Computed values

According to r²SCAN+rVV10, the band of the torsion of OH bonded to Si (one mode per cell) at the reacting site after the step O-SiMe3* + SiH(NMe2)3 → O-SiH(NMe2)2* + SiMe3(NMe2) (earlier: SiMe3(NMe2) binds at O-H and loses NMe2 as HNMe2) on α-cristobalite SiO2(101) surface with 4.9 single silanol groups per nm² (computational cell 1.6 nm² in area) (remark: the product may have lower forms) has a proportion of the band due to the named motion of 48 %.